Simulation summary

1. S for Si in plane 2 (site 1, with 4 Si as neighbours) at a contact of amorphous Ti0.50Si0.50 on Si, sample 14: HSE06 + spin-orbit coupling segregation energy from the bulk -2.22 eV, shift of the electron barrier -0.0105 eV
2. oxygen on Pt(111) at +3% strain: PET-MAD (a learned potential) O adsorption energy at 1/4 ML -2.34 eV, O adsorption energy from 1/4 to 1/2 ML -1.75 eV, O adsorption energy from 1/2 to 1 ML -0.788 eV, upright O vibration at 1/4 ML 414 cm⁻¹
3. atomic jump of silicon along Si(III)–O–Si(IV) at the interface of Si(001) with SiO₂ (model B, crossing 1, Si–O–Si angle of 123°, strain of +3.0%): PET-MAD (a learned potential) formation energy relative to the atom in crystalline Si 2.91 eV, energy change in the hop 0.160 eV
4. P jump along Si(0)-Si(2+)-O in model B of the SiO₂/Si(001) interface (entry 20, with Si-Si distance 2.36 Å and Si-O-Si angle 142°): PET-MAD (a learned potential) energy change in the hop 0.951 eV, migration barrier 1.60 eV
5. Ru (101̄1) grain boundary with C at interstitial site 1 and O at interstitial site 3: PET-MAD (a learned potential) segregation energy per defect -0.631 eV, boundary energy -1.14 J/m², excess volume 1.23 Å
6. a Σ13(510) grain boundary in Ir with its roomy atom taken out: PET-MAD (a learned potential) segregation energy per defect -0.603 eV, boundary energy 2.11 J/m², excess volume 0.697 Å
7. oxygen on Rh(111) at -3.5% strain: PET-MAD (a learned potential) O adsorption energy at 1/4 ML -2.67 eV, O adsorption energy from 1/4 to 1/2 ML -2.29 eV, O adsorption energy from 1/2 to 1 ML -0.941 eV, upright O vibration at 1/4 ML 534 cm⁻¹
8. O on Co(0001) under +2% strain: BEEF-vdW (VASP, free layers: 2, k points: 12, layers: 4) O adsorption energy at 1/4 ML -2.53 eV, O adsorption energy from 1/4 to 1/2 ML -1.71 eV, O adsorption energy from 1/2 to 1 ML -0.896 eV, upright O vibration at 1/4 ML 461 cm⁻¹
9. Se for Si in plane 1 (site 1, with 2 Ti and 5 Si as neighbours) at a contact of amorphous Ti0.50Si0.50 on Si, sample 17: PET-MAD (a learned potential, unrelaxed) segregation energy from the bulk -0.648 eV
10. Ru (101̄5) GB + C interstitial (site #1): PET-MAD (a learned potential) segregation energy per defect -1.36 eV, boundary energy 1.01 J/m², excess volume 0.351 Å
11. O on Pd(111) under +3.6% strain: PET-MAD (a learned potential) O adsorption energy at 1/4 ML -2.42 eV, O adsorption energy from 1/4 to 1/2 ML -1.86 eV, O adsorption energy from 1/2 to 1 ML -0.603 eV, upright O vibration at 1/4 ML 418 cm⁻¹
12. substitutional B on Si site 2 (2 Ti, 3 Ge and 2 Si neighbors) in the amorphous Ti₀.₅₀(Si,Ge)0.50 contact layer on Si₀.₅Ge₀.₅ (sample 1): HSE06 + spin-orbit coupling segregation energy from the bulk -0.757 eV, shift of the electron barrier 0.168 eV
13. O hopping along CH2(for O)-Si⁴⁺-SiH2(for O) at a Si(001)/SiO2 interface, model B (around 30: Si-O-Si 153° and 157°) at -1.5% strain: r2SCAN (CP2K, on a learned potential's structure) energy change in the hop -2.01 eV, migration barrier 3.20 eV
14. W Σ3(112) GB with interstitial C (site 1) and substitutional Cl (large-volume site) in a 2× supercell: PET-MAD (a learned potential) segregation energy per defect -1.53 eV, excess volume 1.02 Å
15. In-for-Si substitution at plane 4, site 8 (4-fold coordinated by Si) in wide sample 9 of the a-Ti₀.₅₀Si₀.₅₀-on-Si contact: DFT-r2SCAN volume added by the dopant 8.48 Å³, energy left once the dopant is taken out 0.0011 eV, volume change left once the dopant is taken out, in size 0.086 Å³
16. W Σ5(310) GB with C_i (site 1) + H_i (site 2): PET-MAD (a learned potential) segregation energy per defect -1.70 eV, excess volume 0.531 Å
17. Σ5 twist (100) grain boundary in Cu with its roomy atom taken out and its tight atom taken out, in a 2-fold cell: PET-MAD (a learned potential) segregation energy per defect 0.0473 eV, boundary energy 1.43 J/m², excess volume 0.553 Å
18. O/Ru(0001) after exposure to 1 L of O₂ at 350 K: PET-MAD (a learned potential) adsorption energy of the last O atoms -3.40 eV, mean O adsorption energy -3.60 eV
19. CF2 leaving H2FSi-CF3: ωB97M-V (Psi4, basis: jun-cc-pV(Q+d)Z) barrier 1.193 eV, reaction energy 0.504 eV
20. Ir Σ11(113) grain boundary with Si substituted at the tight site: r2SCAN (our DFT code, relaxing) segregation energy per defect -0.358 eV, boundary energy 0.129 J/m², excess volume 1.18 Å, specific resistance 1.015 fΩ m²
21. Ga for Si in plane 3 (site 2, with 4 Si as neighbours) at a contact of amorphous Ti0.50Si0.50 on Si, sample 22: HSE06 + spin-orbit coupling segregation energy from the bulk -0.597 eV, shift of the electron barrier 0.595 eV
22. second configuration of the Mo Σ7(123) GB with C segregated to interstitial site 1: PET-MAD (a learned potential) segregation energy per defect -1.59 eV, boundary energy 1.48 J/m², excess volume 0.344 Å
23. O–Si⁴⁺–O jump of Bi around site 14 (∠Si–O–Si = 132° and 160°) in model C of a thick rough Si(001)/SiO₂ interface at a strain of -1.4%: PET-MAD (a learned potential) formation energy relative to the atom in crystalline Si 2.27 eV, migration barrier 0.838 eV
24. a-Ti₀.₅₀Si₀.₅₀/Si interface model 11 with B_Si in plane 3 (site 1, 4 Si in the first shell): a tunnelling model on r2SCAN (our DFT code, unrelaxed) log10 of the contact resistivity in Ω cm² -9.14